formula & case & theory & remark & result \\
\hline
a-SiO$_2$ with a surface OH coverage of 4.1 per nm² & reaction O-H* + RuCp2 → O-Ru(C5H5)* + CpH (RuCp2 = bis(cyclopentadienyl)ruthenium) at a full inhibitor layer of (dimethylamino)trimethylsilane (bound by SiMe3(NMe2) + H* → SiC3H9* + C2H7N; 2.8 per nm²), less one molecule per cell,, lateral cell area: 1.45 nm² & r2SCAN+rVV10 & one patch of a glass that a learned potential made; the slab has a lower form & partial charge of the reacting O atom at the transition state from Bader analysis -1.45 e; partial charge of the reacting H atom at the transition state from Bader analysis 0.42 e; partial charge of the reacting Ru atom at the transition state from Bader analysis 0.78 e; partial charge of the reacting C atom at the transition state from Bader analysis -0.18 e \\
a-Al$_2$O$_3$ with a surface OH coverage of 7.2 per nm² & reaction O-[C3H9Si]* + MoOCl4 → O-MoOCl3* + [C3H9Si]Cl at a full inhibitor layer of (dimethylamino)trimethylsilane (bound by SiMe3(NMe2) + H* → SiC3H9* + C2H7N; 2.7 per nm²), less one molecule per cell,, lateral cell area: 1.11 nm² & r2SCAN+rVV10 & one patch of a glass that a learned potential made; the slab has a lower form & partial charge of the reacting O atom at the transition state from Bader analysis -1.38 e; partial charge of the reacting Si atom at the transition state from Bader analysis 2.91 e; partial charge of the reacting Mo atom at the transition state from Bader analysis 2.50 e; partial charge of the reacting Cl atom at the transition state from Bader analysis -0.65 e \\
amorphous MoO3 with 4.1 OH per nm² (a model of molybdenum's native oxide) & reaction [C2H5O]* + MoCl5 → Cl* + [C2H5O]MoCl4 at a full inhibitor layer of ethanol (bound by EtOH + OH* → C2H5O* + H2O; 3.4 per nm²), less one molecule per cell,, 1.46 nm² cell & r2SCAN+rVV10 & one patch of a glass that a learned potential made & partial charge of the reacting O atom at the transition state from Bader analysis -1.14 e; partial charge of the reacting Cl atom at the transition state from Bader analysis -0.51 e \\
adsorbate-free Mo(110) & reaction OMe* + H* → MeOH (ligand's removal by adsorbed hydrogen; following MeOH → OMe* + H*), 1.12 nm² slab cell & r2SCAN+rVV10 & - & QTAIM (Bader) charge of the reacting O atom at the transition state -1.17 e; QTAIM (Bader) charge of the reacting H atom at the transition state 0.21 e \\
clean amorphous HfO$_2$ surface & etch step *HfBr3 + HBr(g) → *HfBr3-Br + H (on 1 O) (HBr splitting its H-Br bond; once the site has reacted with 3 HBr), lateral cell area of 1.19 nm² & r2SCAN+rVV10 & one patch of a glass that a learned potential made; the saddle covers only a later part of the step; the saddle may be that of another motion & TS Bader partial charge on the reacting O atom -1.25 e; TS Bader partial charge on the reacting Hf atom 2.46 e; TS Bader partial charge on the reacting Br atom -0.66 e; TS Bader partial charge on the reacting H atom 0.62 e \\
a-Ta$_2$O$_5$ with a surface OH coverage of 4.7 per nm² & reaction O-H* + HfCl4 → O-HfCl3* + HCl at a full inhibitor layer of butanethiol (bound by BuSH + OH* → C4H9S* + H2O; 3.1 per nm²), lateral cell area: 1.27 nm² & r2SCAN+rVV10 & an unconfirmed saddle; one patch of a glass that a learned potential made; the slab has a lower form & partial charge of the reacting O atom at the transition state from Bader analysis -1.24 e; partial charge of the reacting H atom at the transition state from Bader analysis 0.45 e; partial charge of the reacting Hf atom at the transition state from Bader analysis 2.49 e; partial charge of the reacting Cl atom at the transition state from Bader analysis -0.49 e \\
bare ruthenium(0001) & reaction RuO4 → RuO3* + O* at a full inhibitor layer of aniline (bound by aniline → C6H6N* + ½ H2; 1.9 per nm²), less one molecule per cell,, lateral cell area: 1.57 nm² & r2SCAN+rVV10 & an unconfirmed saddle & partial charge of the reacting O atom at the transition state from Bader analysis -0.96 e \\
a-TiO$_2$ with a surface OH coverage of 4.1 per nm² & reaction C5H13O2Si* + H* → C3H8 + C2H6O2Si* at a full inhibitor layer of trimethoxy(propyl)silane (bound by Si(nPr)(OMe)3 + H* → SiC5H13O2* + CH4O; 2.0 per nm²), lateral cell area: 1.46 nm² & r2SCAN+rVV10 & one patch of a glass that a learned potential made; other bonds change too & partial charge of the reacting O atom at the transition state from Bader analysis -1.33 e; partial charge of the reacting H atom at the transition state from Bader analysis 0.47 e; partial charge of the reacting Si atom at the transition state from Bader analysis 3.27 e; partial charge of the reacting C atom at the transition state from Bader analysis -0.62 e \\
Cu$_2$O(100) slab with 5.6 bridge-bonded OH per nm² (native Cu oxide model) & reaction O-H* + Hf(MeCp)2Me(OMe) → O-Hf(MeCp)2(OMe)* + CH4 (Hf(MeCp)2Me(OMe) = methoxo(methyl)bis(methylcyclopentadienyl)hafnium), lateral cell area: 1.43 nm² & r2SCAN+rVV10 & - & partial charge of the reacting O atom at the transition state from Bader analysis -1.23 e; partial charge of the reacting H atom at the transition state from Bader analysis 0.51 e; partial charge of the reacting Hf atom at the transition state from Bader analysis 2.35 e; partial charge of the reacting C atom at the transition state from Bader analysis -0.45 e \\
hydroxylated monoclinic ZrO2(-111), with 4.5 bridging OH per nm² & reaction O-H* + InMe3 → O-InMe2* + CH4 (first ligand exchange), periodic cell with a 1.33 nm² cross section & r2SCAN+rVV10 & charges from the smooth valence density & Bader charge Q$_B$ (reacting O, TS) -1.29 e; Bader charge Q$_B$ (reacting H, TS) 0.45 e; Bader charge Q$_B$ (reacting In, TS) 1.39 e; Bader charge Q$_B$ (reacting C, TS) -0.41 e \\